DFT results

trigonal Sb4Se4BrCl3 [P3m1, #156], -1.2% [1-100] uniaxial strain by r²SCAN0 => calculated Eg 2.24 eV
orthorhombic Sr2CoIrIn4 [Amm2, #38] by DFT-LDA => calculated Eg 0.00 eV